At the r2SCAN+rVV10 level, tetrakis(dimethylamido)hafnium adsorbed on a full inhibitor layer of CF3C2H4SH (bound by CF3C2H4SH → C3H4SF3* + ½ H2; 5.7 per nm²), less one molecule per cell, on clean Ru(0001) (surface cell area 1.57 nm²) (remark: the reference layer relaxed to a lower form) shows a nearest-neighbour distance from the molecule's H to inhibitor F of 2.53 Å, a vertical position of the precursor's Hf atom relative to the topmost non-hydrogen atom of the unperturbed layer, positive above of 2.8 Å and a net charge of the adsorbed molecule by Bader charge analysis of 0.11 e.